transition-state theory on ωB97M-V//r2SCAN+rVV10 gives tetrakis(dimethylamido)zirconium adsorbed on a full inhibitor layer of (dimethylamino)trimethylsilane (bound by SiMe3(NMe2) + H* → SiC3H9* + C2H7N; 2.8 per nm²) on OH-terminated amorphous SiO₂ (4.1 OH nm⁻²) (1.45 nm² cell, gas at 10 Pa) (remark: not checked against measurements; one patch of a glass that a learned potential made; the slab has a lower form; with estimated vibrations) a log10 of the equilibrium fractional coverage by the intact molecule at 250 °C, ignoring reactions of -7.4.